Computed values

crystal; space group; case; theory; remark; result
monoclinic HfO2; P21/c; Lu on Hf's site, net spin 1 μB at charge 0 and 0 μB at charge -1; HSE; "the same atoms are lower as another defect; the host also self-traps holes; such energies were too low in their lab check"; vertical photoionisation energy for hole release from charge state 0 1.73 eV
NbCoSi; Pnma, #62; crystal structure from r2SCAN, cell edges b, a, c in order of increasing length; r2SCAN with spin–orbit coupling; -; Sharvin conductance per unit area through the (111) plane 0.174 ×10¹⁵ S/m²
PtBr2⁻ formation from gaseous PtBr2(CO) by electron-induced dipolar dissociation with loss of CO⁺; -; -; B2GP-PLYP-D3(BJ)//ωB97X-D3(BJ); not checked against measurements; 0 K thermochemical threshold energy 12.32 eV
the reaction CH3CH2CH2* → CH3CHCH2* + H* on Mo(111); -; -; harmonic transition-state theory on rev-vdW-DF2; this method missed its lab check on barriers; "log10 of the forward rate constant in s⁻¹ at 200 °C 9.8; log10 of the forward rate constant in s⁻¹ at 300 °C 10.3; log10 of the forward rate constant in s⁻¹ at 400 °C 10.7; log₁₀(k_−1/s⁻¹), reverse step, per site with θ = 1 for each reacting adsorbate, T = 300 °C 6.1"